Calculated properties

HSE06 predicts that Ir_Al in monoclinic ordered Ga0.125Al0.875N in Cm, no. 8 (ordered alloy, Wyckoff position 4b, coordinated by 4 N at an average distance of 1.89 Å) has a closest iridium–nitrogen distance, charge state +2 of 1.91 Å, a distance of the Ir atom from the lattice site, charge +2 of 0.16 Å, a closest iridium–nitrogen distance, charge state +1 of 1.97 Å, a distance of the Ir atom from the lattice site, charge +1 of 0.19 Å, a closest iridium–nitrogen distance, charge state 0 of 2.04 Å and a distance of the Ir atom from the lattice site, charge 0 of 0.13 Å.